Computed values

HSE06 on r2SCAN geometries run on reduced-density amorphous InGaZnO4 (ρ = 5.24 g cm⁻³), O atom (bonded to 3 In and 1 Zn at 2.10 to 2.33 Å), pristine structure from quench run 3 (remark: such values missed their lab check; a learned potential made the glass) finished: NQCC C_Q for ¹⁷O = 4.24 MHz